{"compound": "clean Ir(111)", "system": "ordered monolayer of the carboxylic acid C3H6O2 (R-COOH → RCOO* + ½ H2, R = ethyl)", "method": "r2SCAN+rVV10 on rev-vdW-DF2 geometries", "remark": "not checked against measurements; a thicker slab probably binds a little more strongly; a small difference, which magnifies errors", "energy change per molecule added on taking the packing density from 3.93 to 4.49 per nm² (negative if energy is released) [eV]": -1.9, "energy change per molecule added on taking the packing density from 4.49 to 5.24 per nm² (negative if energy is released) [eV]": -1.0}
{"compound": "an extra Ir atom in amorphous Na2Si2O5", "system": "charge +2, mean over cells", "method": "PBEsol on r2SCAN geometries", "remark": "not checked against measurements; a learned potential made the glass; a lower path may be missing", "migration barrier over 10 Å from the lowest-energy site [eV]": 3.28}
{"compound": "half a monolayer of O in threefold-hollow sites on Mo(110), 2×1", "system": "band of the rock of CH3 bonded to N (the highest in wavenumber of 4 such; one mode per cell) at the reacting site after the step SiMe3(NMe2) → SiMe3* + NMe2*, slab model with a cell area of 1.1 nm²", "method": "r2SCAN+rVV10", "remark": "the product may have lower forms", "contribution of the assigned motion to the band [%]": 74}
{"compound": "monoclinic ZrO2", "space_group": "P21/c", "system": "Se on O's site, on the O site with 4 Zr neighbours at a mean 2.21 Å, net spin 0 μB at charge +4 and 1 μB at charge +3, in a metastable form at charge +3", "method": "DFT-r2SCAN", "remark": "it has rearranged away from the named sites; one charge is never the lowest (negative U); such energies were too low in their lab check", "vertical transition energy for radiative electron capture, initial charge state +4 [eV]": 0.51}
{"compound": "Si(100)-(2×1) surface with every surface dimer terminated by one Cl per atom", "system": "etch step F(g) → F (on its neighbour Si), with the surface's Si-Si (the named bond) parted (the first reaction of F• near the Si-Si dimer bond of (*Si)2(*SiCl)SiCl), in-plane supercell area: 1.18 nm2", "method": "r2SCAN+rVV10", "ΔZPE of reaction (separated reactants → product) [eV]": 0.06}
{"compound": "AlSb (F-43m) at a substitutional Si doping level of 2.7×10²⁰ cm⁻³ (Al-site dopant fraction x = 1.56%)", "system": "periodically repeated neutral impurity, at the pure host's r2SCAN+rVV10 lattice constants, SOC not included", "method": "LAK on r2SCAN geometries", "remark": "not checked against measurements; the conduction band edge is ill-defined", "doping-induced shift of the lowest level of the split conduction band edge [eV]": -0.185, "lowest-sublevel spectral weight of the split conduction band minimum (CBM) [%]": 20, "shift with doping of the next-to-lowest level of the split conduction band minimum (CBM) [eV]": 0.014, "Bloch spectral weight of the next-to-lowest level of the split CB edge [%]": 76}
{"compound": "Ta-N bond breaking at the oxidized surface of tantalum nitride (modeled by the cluster TaO(OH)2-NHTaO(OH)2) by an aqueous F⁻ etchant", "system": "with 3 extra explicit water molecules and 1 M etchant, route where the new group first attaches to the metal", "method": "LC-ωPBE-D3(BJ)/SMD//B3LYP-D4", "remark": "this method missed its lab check; the change with temperature is unreliable; the metal has fewer neighbors than in many solids, so may react far more easily than its film; the metal may hold too few waters; ωB97M-V's barriers on metals are below measured ones; forms with a further bridge, which can be much lower, were left out", "log10 of the per-bond transition state theory rate in s⁻¹ at 80 °C in 1 M etchant": 6.4}
{"compound": "zincite (zinc oxide)", "system": "vanadium atom occupying a zinc lattice site, total magnetic moment 0 μB for q = +3 and 1 μB for q = +2", "method": "HISS", "configuration coordinate displacement ΔQ for the +3/+2 transition [amu^½ Å]": 2.38, "maximum atomic displacement between charge states +3 and +2 [angstrom]": 0.10}
{"compound": "non-crystalline In-Zn oxide of metal composition In:Zn = 1:2", "system": "Zn atom (bonded to 4 O; to 5 O without the defect; 2.43 Å from the defect) at an O vacancy with one H 2.4 Å away (charge -1; as H on metal; the missing O was bonded to 2 In and 2 Zn; the metals nearest to the vacant site are In at 1.8 Å, Zn at 2.2 Å, In at 2.4 Å, Zn at 2.4 Å and Zn at 3.5 Å)", "method": "LAK on r2SCAN geometries", "remark": "such values missed their lab check; a learned potential made the glass; it may ionize in a larger cell; metals trap two of the electrons, and in HSE06 such forms are almost never as stable as charge +1", "⁶⁷Zn quadrupolar coupling constant C_Q [MHz]": -26.3}
{"compound": "Pbcn-phase Hf0.5Zr0.5O2 with Sc and V substituting 9.38% and 9.38% of the cations, respectively", "system": "stress-free, Hf13Zr13Sc3V3O64 SQS supercell, one configuration", "method": "DFT-r2SCAN", "remark": "not checked against measurements", "total energy relative to the ferroelectric orthorhombic phase (Pca21) [meV per formula unit]": 9.4}
{"compound": "orthorhombic TiSi2 (titanium disilicide)", "space_group": "No. 70", "system": "Ru randomly substituted for Ti, concentration 36% on the titanium sublattice, 11.9 per 100 sites overall", "method": "DFT-PBEsol", "shortest Ru–Ru distance [angstrom]": 3.03, "shortest Ru–Ti distance [angstrom]": 3.04, "shortest Ru–Si distance [angstrom]": 2.42, "shortest Ti–Ti distance [angstrom]": 3.07, "shortest Ti–Si distance [angstrom]": 2.49, "shortest Si–Si distance [angstrom]": 2.44}
{"compound": "reactant complex of the gas-phase abstraction Ru(C6H6)(chd) + Br → Ru(cyclo[CH2CHCHCHCHCH])(C6H6) + HBr", "system": "doublet; chd: 1,3-cyclohexadiene", "method": "ωB97M-V//ωB97X-D3(BJ)", "remark": "not checked against measurements", "enthalpy relative to the separated reactants at 298 K [kJ mol⁻¹]": -117.2}